Formula	Space group	Functional	Formation enthalpy [eV atom⁻¹]	measured
monoclinic NiPtZn	C2/m	r²SCAN	-0.36	-
rhombohedral TbHI2	R3m	r2SCAN+rVV10	-1.42	-
tetragonal Ca2HfPt7P3	I-4m2	r²SCAN	-1.13	-
tetragonal YTiCo	P4/nmm	r²SCAN	-0.12	-
cubic EuTe	Pm-3m	r2SCAN+rVV10	-1.72	EuTe (Fm-3m): formation enthalpy = -389.9 kJ/mol
trigonal AlCrF6	P-31c	r2SCAN+U	-3.44	-
CuZr2Se4	Fd-3m	r²SCAN	-1.30	-
C16H16N2O3	P-1	r2SCAN+rVV10	-0.19	-
In3S4	P-43m	r2SCAN+rVV10	-0.60	-
tetragonal LaPdAuGa2	P4/nmm	r²SCAN	-0.82	-
beta-Sn2P2O7	-	r²SCAN	-2.04	-
monoclinic RbSrRu2O8	C2/m	r²SCAN	-1.45	-